Computed values

When the (131) surface of Ti3AsN [Cmcm] is calculated with r2SCAN, the surface energy is 1.76 J/m².
We ran r2SCAN on an Ag2CdGeTe4(001) slab [I-4] and found that its surface energy is 0.36 J/m².